Relaxed structures from a DFT study of Si on Ga's site next to a vacancy of Ga in GaAs (F-43m)

They can include metastable forms and reference structures, such as a clean host or a free molecule. Learned potentials proposed many of the starting structures, and made any amorphous part.

A periodic cell (As128Ga126Si, charge -2), relaxed in r2SCAN:
255
Lattice="-11.3357 11.3357 11.3357 11.3357 -11.3357 11.3357 11.3357 11.3357 -11.3357" pbc="T T T"
As 9.915 9.911 -7.091
Ga 16.997 5.669 -5.669
Ga 8.491 8.492 -5.679
Ga 14.16 8.494 -5.675
Ga 11.329 11.327 -5.674
Ga 8.497 14.167 -5.663
As 4.25 7.085 -4.252
As 9.917 7.07 -4.27
As 7.085 9.92 -4.251
As 12.748 9.915 -4.255
As 7.077 15.586 -4.247
Ga 17.004 2.834 -2.831
Ga 8.499 5.661 -2.85
Ga 14.163 5.667 -2.842
Ga 5.669 8.499 -2.838
Ga 11.33 8.49 -2.849
Ga 2.802 11.328 -2.804
Ga 8.5 11.335 -2.833
Ga 5.655 14.172 -2.825
As 12.753 1.418 -1.417
As 4.253 4.248 -1.42
As 9.916 4.249 -1.421
As 15.59 4.26 -1.417
As 1.415 7.079 -1.416
As 7.087 7.082 -1.42
As 12.749 7.084 -1.419
As 4.256 9.92 -1.416
As 9.921 9.916 -1.421
As 7.083 12.755 -1.414
As 4.221 15.572 -1.413
Ga 5.668 0.001 -0.003
Ga 11.334 0.001 0.004
Ga 2.835 2.83 -0.002
Ga 8.499 2.836 0
Ga 14.171 2.838 0.001
Ga 19.834 2.83 0.003
Ga -0.003 5.665 0.007
Ga 5.666 5.669 -0.001
Ga 11.333 5.667 -0.003
Ga 2.837 8.498 -0.018
Ga 8.505 8.5 -0.002
Ga 5.669 11.338 0.007
Ga 2.794 14.168 0.033
Ga 5.648 16.995 -0.001
Ga 2.824 19.833 -0.01
Si -0.034 11.369 0.075
As 7.082 -1.416 1.419
As 12.752 -1.417 1.418
As 4.25 1.415 1.419
As 9.915 1.42 1.421
As 15.584 1.416 1.419
As 21.249 1.411 1.418
As 1.417 4.247 1.419
As 7.082 4.253 1.422
As 12.751 4.253 1.419
As 4.245 7.09 1.42
As 9.919 7.085 1.419
As 1.395 9.939 1.383
As 7.087 9.918 1.419
As 4.25 12.756 1.419
As 1.375 15.598 1.407
As 4.242 18.419 1.417
As 1.412 21.248 1.418
Ga -0.044 14.089 2.75
Ga 11.331 -2.826 2.842
Ga 2.83 -0.008 2.835
Ga 8.494 0.006 2.843
Ga 14.161 0.004 2.842
Ga 19.825 -0.011 2.835
Ga -0.004 2.826 2.835
Ga 5.667 2.831 2.844
Ga 11.329 2.841 2.843
Ga 16.998 2.835 2.838
Ga -2.838 5.668 2.84
Ga 2.836 5.662 2.841
Ga 8.504 5.668 2.844
Ga 14.171 5.674 2.834
Ga -0.024 8.511 2.84
Ga 5.673 8.498 2.841
Ga 11.343 8.504 2.835
Ga 8.508 11.339 2.835
Ga 2.823 11.359 2.84
Ga 5.667 14.173 2.84
Ga 2.809 16.99 2.817
Ga -0.025 19.811 2.809
As 1.418 7.095 4.242
As -1.428 9.931 4.247
As 4.239 9.916 4.242
As 1.403 12.763 4.247
As -1.428 15.566 4.188
As 4.243 15.589 4.248
As 1.407 18.415 4.242
As 7.085 -4.246 4.257
As 12.75 -4.247 4.253
As 4.253 -1.418 4.258
As 9.915 -1.409 4.26
As 15.582 -1.415 4.253
As 1.416 1.415 4.252
As 7.083 1.42 4.264
As 12.744 1.42 4.26
As 18.41 1.415 4.259
As -1.418 4.249 4.254
As 15.581 4.25 4.257
As 4.254 4.252 4.26
As 9.915 4.252 4.264
As 7.082 7.081 4.26
As 12.753 7.082 4.258
As 9.92 9.919 4.252
As 7.085 12.753 4.254
Ga -2.83 14.165 5.624
Ga -0.022 16.97 5.624
Ga 11.334 -5.65 5.683
Ga 8.492 -2.817 5.683
Ga 14.164 -2.83 5.671
Ga 5.668 -0.001 5.691
Ga 11.308 0.026 5.691
Ga 16.985 0 5.683
Ga 2.84 2.824 5.677
Ga 8.491 2.843 5.701
Ga 14.152 2.843 5.683
Ga 5.688 5.647 5.698
Ga 0.004 5.67 5.669
Ga 11.335 5.667 5.691
Ga -2.831 8.506 5.664
Ga 2.84 8.495 5.679
Ga 8.511 8.494 5.677
Ga 0.003 11.331 5.664
Ga 5.665 11.331 5.669
Ga 2.829 14.165 5.664
As 7.085 -7.078 7.088
As 12.751 -7.086 7.085
As 4.25 -4.249 7.085
As 9.918 -4.225 7.108
As 7.105 -1.401 7.115
As 12.744 -1.409 7.085
As -1.416 1.416 7.085
As 4.258 1.425 7.097
As 9.907 1.428 7.118
As 15.56 1.417 7.108
As 7.087 4.248 7.127
As 12.736 4.23 7.115
As 1.424 4.256 7.086
As -1.418 7.085 7.086
As 4.256 7.079 7.092
As 9.909 7.077 7.097
As 15.583 7.085 7.085
As -4.252 9.925 7.075
As 1.418 9.917 7.088
As 7.079 9.91 7.086
As -1.42 12.755 7.074
As 4.25 12.752 7.086
As -4.247 15.582 7.064
As 1.41 15.586 7.075
Ga 11.335 -8.501 8.503
Ga 8.499 -5.656 8.51
Ga 14.171 -5.67 8.498
Ga 5.661 -2.815 8.501
Ga 11.342 -2.803 8.531
Ga 2.84 -0.004 8.495
Ga 0.008 2.833 8.502
Ga 2.86 5.647 8.525
Ga -2.835 5.666 8.504
Ga 14.15 5.674 8.501
Ga -5.668 8.507 8.494
Ga 0.006 8.496 8.509
Ga 5.687 8.474 8.525
Ga 11.338 8.494 8.495
Ga -2.83 11.337 8.494
Ga 2.839 11.329 8.509
Ga 8.502 11.326 8.502
Ga -5.662 14.172 8.486
Ga -0.002 14.165 8.494
Ga 8.407 0.118 8.585
Ga 5.733 2.752 8.576
Ga 11.216 2.928 8.585
Ga 8.582 5.601 8.576
As 9.915 -7.084 9.921
As 7.099 -4.222 9.923
As 4.253 -1.407 9.925
As 1.427 1.421 9.919
As 4.286 4.247 9.926
As -1.414 4.252 9.92
As 7.088 7.049 9.926
As -4.261 7.08 9.919
As 1.425 7.08 9.921
As 12.742 7.082 9.925
As -7.085 9.921 9.916
As -1.419 9.917 9.919
As 4.254 9.91 9.921
As 9.914 9.908 9.919
As -9.917 12.749 9.915
As 7.083 12.748 9.92
As -4.25 12.754 9.914
As 9.946 -1.345 9.963
As 12.679 1.388 9.963
As 7.229 1.59 10.089
As 9.744 4.106 10.089
Ga 5.726 0.081 11.24
Ga 11.254 5.609 11.24
Ga 5.676 -5.649 11.335
Ga 2.837 -2.825 11.326
Ga 0.009 0.003 11.33
Ga -2.831 2.837 11.339
Ga 2.867 2.836 11.335
Ga 0.009 5.667 11.342
Ga -2.839 8.499 11.337
Ga 2.845 8.49 11.348
Ga 8.499 8.467 11.335
Ga 5.668 11.326 11.342
Ga 11.332 11.326 11.33
Ga 8.502 -2.795 11.369
Ga 5.746 5.588 11.418
As 9.844 1.491 12.547
As 7.244 4.091 12.6
As 7.073 -1.376 12.742
As 4.285 1.426 12.746
As 9.909 7.049 12.746
As 4.265 7.07 12.746
As 7.081 -7.083 12.754
As 9.914 -4.251 12.754
As 4.252 -4.242 12.753
As 1.423 -1.413 12.754
As -1.412 1.421 12.754
As -4.253 4.253 12.754
As 1.428 4.252 12.752
As -1.417 7.087 12.755
As 7.083 9.907 12.752
Ga 2.859 0.024 14.145
Ga 8.581 0.043 14.085
Ga 5.736 2.927 14.089
Ga 8.408 5.599 14.089
Ga 5.681 -2.81 14.152
Ga 0.01 2.845 14.171
Ga -2.836 5.673 14.174
Ga 2.846 5.673 14.173
Ga -5.675 8.499 14.17
Ga 5.662 8.488 14.173
As 7.105 1.427 15.524
As 7.081 -4.244 15.583
As 4.255 -1.408 15.578
As 1.424 1.419 15.581
As 4.259 4.244 15.577
As -1.416 4.26 15.595
As 7.091 7.076 15.577
Ga 5.666 -5.662 17.002
Ga 2.841 -2.825 16.996
Ga 0.008 0.005 16.997
Ga 5.701 0.021 16.96
Ga -2.832 2.838 17.008
Ga 2.843 2.844 16.992
Ga 5.664 5.671 16.987
As 1.419 -1.413 18.417
As -1.417 1.415 18.421
As 4.264 1.417 18.401
Ga 2.845 0.004 19.823
